DFT results

## ordered inverse spinel zinc orthostannate (P4122, tetragonal), Se incorporated on the O sublattice (Se_O), 8d site, nearest neighbors 3 Zn + 1 Sn, mean bond length 2.04 Å
r2SCAN with HSE06 band edges results
remark: a further charge may be stable
upper limit of the stable charge-state range: 4 e
lowest stable charge state q: 0.00 e

## silicon carbodiimide nitride (Aea2, orthorhombic), Y incorporated on the Si sublattice (Y_Si)
hybrid DFT (HSE06) results
remark: a further charge may be stable; not checked against measurements
upper limit of the stable charge-state range: 3 e
lowest stable charge state q: -1 e

## 3R-molybdenum disulfide (R3m, rhombohedral), Bi incorporated on the Mo sublattice (Bi_Mo)
r2SCAN+rVV10 with HSE06 band edges results
remark: this method missed its lab check
upper limit of the stable charge-state range: 0.00 e

## Bi3SbTe6 (R-3m, rhombohedral), F incorporated on the Te sublattice (F_Te), ordered-alloy cell, site 3a, Bi coordination number 6, mean interatomic distance to these Bi atoms 3.26 Å
DD-RSH-CAM results
remark: a charge may not be stable; a further charge may be stable; this method missed its lab check
upper limit of the stable charge-state range: 1 e
lowest stable charge state q: -1 e